Computed values

Q: What does r2SCAN give for GdPtP (P-6m2, No. 187)?
A: The Im ε_inter at ħω = 3 eV is 12 and the Im ε_inter at ħω = 5 eV is 9.1.

Q: What does r2SCAN give for Sc3NiPd2 (P4/mmm, No. 123)?
A: The Im ε_inter at ħω = 0.5 eV is 21, the Im ε_inter at ħω = 0.75 eV is 17, the Im ε_inter at ħω = 1 eV is 17, the Im ε_inter at ħω = 1.25 eV is 8.7, the Im ε_inter at ħω = 1.5 eV is 5.6 and the Im ε_inter at ħω = 2 eV is 6.7.

Q: What does r2SCAN give for BaCa2Al (P4/mmm, No. 123)?
A: The Im ε_inter at ħω = 3 eV is 5.0 and the Im ε_inter at ħω = 5 eV is 2.3.

Task: estimate the r2SCAN result for Sc5NiGa4 (P4/mmm, No. 123).
Answer: Im ε_inter at ħω = 3 eV 17 and Im ε_inter at ħω = 5 eV 8.5

Q: What does r2SCAN give for La2Mg5 (Ibam, No. 72)?
A: The Im ε_inter at ħω = 3 eV is 6.7 and the Im ε_inter at ħω = 5 eV is 4.4.

Task: estimate the r2SCAN result for CrPt8 (I4/mmm, No. 139).
Answer: Im ε_inter at ħω = 0.5 eV 109, Im ε_inter at ħω = 0.75 eV 67, Im ε_inter at ħω = 1 eV 52, Im ε_inter at ħω = 1.25 eV 39, Im ε_inter at ħω = 1.5 eV 31 and Im ε_inter at ħω = 2 eV 23

Q: What does r2SCAN give for La3RhGa3Sn2 (P-62m, No. 189)?
A: The Im ε_inter at ħω = 3 eV is 18 and the Im ε_inter at ħω = 5 eV is 7.5.

Q: What does r2SCAN give for Mg3PdAg2 (P4/mmm, No. 123)?
A: The Im ε_inter at ħω = 0.5 eV is 60, the Im ε_inter at ħω = 0.75 eV is 41, the Im ε_inter at ħω = 1 eV is 14, the Im ε_inter at ħω = 1.25 eV is 6.1, the Im ε_inter at ħω = 1.5 eV is 4.1 and the Im ε_inter at ħω = 2 eV is 7.5.

Q: What does r2SCAN give for NbIr4Zn3 (P4/mmm)?
A: The Im ε_inter at ħω = 0.5 eV is 14, the Im ε_inter at ħω = 0.75 eV is 17, the Im ε_inter at ħω = 1 eV is 16, the Im ε_inter at ħω = 1.25 eV is 19, the Im ε_inter at ħω = 1.5 eV is 24 and the Im ε_inter at ħω = 2 eV is 20.

Task: estimate the r²SCAN+rVV10 result for Ge4Te2SeS (Fmm2).
Answer: Im ε_inter at ħω = 0.5 eV 3.8, Im ε_inter at ħω = 0.75 eV 7.8, Im ε_inter at ħω = 1 eV 18, Im ε_inter at ħω = 1.25 eV 38, Im ε_inter at ħω = 1.5 eV 54 and Im ε_inter at ħω = 2 eV 41

Task: estimate the r2SCAN result for ZrAgIn (P-6m2, No. 187).
Answer: Im ε_inter at ħω = 3 eV 10 and Im ε_inter at ħω = 5 eV 12

Task: estimate the r2SCAN result for Ca3Zn3Si (C2/m, No. 12).
Answer: Im ε_inter at ħω = 0.5 eV 46, Im ε_inter at ħω = 0.75 eV 27, Im ε_inter at ħω = 1 eV 30, Im ε_inter at ħω = 1.25 eV 24, Im ε_inter at ħω = 1.5 eV 17 and Im ε_inter at ħω = 2 eV 15